First-principles data

amorphous HfO$_2$ surface at a coverage of 6.7 OH per nm², C atom (in a molecule with no bond to the surface; bonded to H and 2 C; one of 2 alike) of intact adsorbed pyrrole, surface coverage 0.84 nm⁻² by PBEsol ΔSCF on r2SCAN+rVV10 geometries (remark: its lab check passed, but had no case like this; one small patch, and a learned potential made the glass) → C 1s binding energy (referenced to the vacuum level of the adsorbate-free surface, calibrated to one measured line) 289.08 eV
zeta-Nb$_2$O$_5$, Sr$_\text{Nb}$ by DFT-r2SCAN → nearest-neighbor Sr-O distance (charge state -1) 2.34 angstrom, Sr dopant offset from the lattice site at q = -1 0.46 angstrom, nearest-neighbor Sr-O distance (charge state -3) 2.26 angstrom, Sr dopant offset from the lattice site at q = -3 0.14 angstrom